Calculated properties

crystal  space group  system  method  remark  result
In-Ga-Zn oxide (amorphous, 10:1:1 metal atomic ratio)  -  O atom (bonded to 3 In and 1 Zn; 3.32 Å from the defect) at interstitial H (charge -1; as a hydroxyl; nearest metals Ga at 2.4 Å, In at 2.8 Å, In at 3.0 Å, In at 3.1 Å and In at 3.1 Å)  r²SCAN  not checked against measurements; a learned potential made the glass; metals trap two of the electrons, and in HSE06 such forms are almost never as stable as charge +1; includes a lasting rearrangement of the glass; without the cell's charged background, about 0.2 eV higher per unit of positive charge; with the core hole its sign may differ  initial-state O 1s binding energy relative to the average for oxygen in the defect-free film -0.18 eV; initial-state O 1s core-level binding energy shift relative to the same atom in the defect-free structure -0.12 eV
Si₀.₅Ge₀.₅(001)-(2×1) with H background coverage around the reaction site  -  reaction Cl* + H* → HCl(g) (recombinative desorption) at the two atoms of one dimer (Si-Cl and Si-H), 2.46 nm² cell  HSE06-D3(BJ)//r²SCAN+rVV10  r2SCAN+rVV10 missed its lab check on barriers; no saddle was found; one random arrangement of the alloy  barrier height 2.96 eV
amorphous HfO₂ with 6.7 OH/nm²  -  1,2-ethanedithiol adsorbed, 1.19 nm² cell  r²SCAN+rVV10  one patch of a glass that a learned potential made  nearest-neighbor distance from the molecule's S to surface Hf 2.93 Å; nearest-neighbor distance from the molecule's S to surface H 2.33 Å; nearest-neighbor distance from the molecule's H to surface O 2.00 Å; net QTAIM (Bader) charge of the adsorbed species 0.05 e
reaction Ru(cymene)(chd)* + O* → Ru(cyclo[CH2CHCHCHCHCH])(cymene)* + OH* on Ru(0001)  -  chd: 1,3-cyclohexadiene, cymene: p-cymene  harmonic transition-state theory on optB88-vdW//rev-vdW-DF2  the same calculation in rev-vdW-DF2 missed its lab check on barriers  log10 k_fwd (s⁻¹ per site, unit coverages) at 200 °C -4.5; log10 k_fwd (s⁻¹ per site, unit coverages) at 300 °C -1.4; log10 k_fwd (s⁻¹ per site, unit coverages) at 400 °C 0.7; 300 °C reverse rate constant per site at unit coverages, log10(k/s⁻¹) -16.5
gas-phase dissociative ionization e⁻ + Ta(NtBu)(OH)2 → Ta(NtBu)(OH)⁺ + OH + 2 e⁻  -  -  B2GP-PLYP-D3(BJ)//ωB97X-D3(BJ)  not checked against measurements  Eth (thermochemical, 0 K) 11.99 eV
wurtzite-structure AlN containing 16.7 at.% calcium and 16.7 at.% hafnium relative to total cations  -  (0001) film at +3% biaxial strain, one quasi-random Al32Ca8Hf8N48 cell, single domain  r²SCAN+rVV10  not checked against measurements  piezoelectric tensor element e33 2.53 C m⁻²; piezoelectric tensor element e31 -0.47 C m⁻²; piezoelectric tensor element e15 -0.11 C m⁻²; effective thin-film piezoelectric coefficient e31,f -2.06 C m⁻²
alpha-quartz GeO₂  P3₁21, no. 152  (V_O–Hᵢ) defect complex, charge 0, spin 1/2, about C1 symmetry, nucleus: Ge with 3 O at 1.78 to 2.17 Å, 2.78 Å from the atom with the most spin  HSE  this charge is never the stable one  e²qQ/h of ⁷³Ge -103 MHz; η_EFG 0.55; Voronoi spin population of the atom 0.205 electrons; integrated s spin density inside the atomic PAW sphere 0.168 electrons; integrated p spin density inside the atomic PAW sphere 0.023 electrons; d-orbital spin population in the atom's PAW sphere 0.003 electrons
gas-phase protolysis NiCp2 + HI → NiCpI + CpH  -  -  r²SCAN-D4//ωB97X-D3(BJ)  the same calculation in ωB97M-V missed its lab check on transition metals' reaction enthalpies  enthalpy of reaction at 298 K -7.2 kJ/mol
tetragonal (P42/nmc) ZrO₂ with uncompensated O vacancies on 1.56% of the O sites  -  stress-free, Zr32O63 cell  HSE06 on r²SCAN+rVV10 geometries  the same calculation in r2SCAN+rVV10 missed its lab check  total energy relative to the ferroelectric orthorhombic phase (Pca21) 28.6 meV per formula unit
F-terminated α-cristobalite SiO₂(101) (4.9 F/nm²)  -  O atom (bonded to O and Si of the surface) of adsorbed atomic O, coverage 0.61 per nm²  r²SCAN ΔSCF on r²SCAN+rVV10 geometries  not checked against measurements; a bond of the surface opens; less sure, as electrons probably drifted into a level that the hole pulls down  O 1s CLS relative to O coordinated to 2 H in an isolated H₂O molecule 0.24 eV; final-state relaxation contribution to the O 1s chemical shift from oxygen bonded to 2 hydrogen atoms in the free H₂O molecule -2.83 eV
hexagonal La2O3  P-3m1  interstitial N, in the lowest form on its migration path  HSE  not checked against measurements  lowest eigenvalue of the elastic dipole tensor in charge state +3, with the Fermi level at the VBM (positive for lattice expansion) 8.1 eV; second-largest principal value of the elastic dipole tensor Pij at q = +3 with the Fermi level at the valence band edge (positive sign for expansion) 8.9 eV; largest principal value of the elastic dipole tensor in charge state +3 with the Fermi level at the VBM (positive for lattice expansion) 19.7 eV
bare C54-TiSi₂(001) slab  -  reaction C2H3O2* → C2H3O* + O* at a full inhibitor layer of acetic acid (bound by AcOH → C2H3O2* + H*; 3.2 per nm²), 1.57 nm² cell  transition-state theory on r²SCAN+rVV10  this method missed its lab check on layers' densities and losses; faster ways of decomposing weren't searched; no saddle was found; the product can fall back, so it assumes a further step that takes 1 s; the products may lie far above their lowest places; the slab has a lower form  log10 of the net rate per site in s⁻¹ at 150 °C, ignoring competing reactions -1.7; log10 of the net rate per site in s⁻¹ at 250 °C, ignoring competing reactions -1.4; log10 of the net rate per site in s⁻¹ at 350 °C, ignoring competing reactions -1.1; log10 of the net rate per site in s⁻¹ at 450 °C, ignoring competing reactions -1.0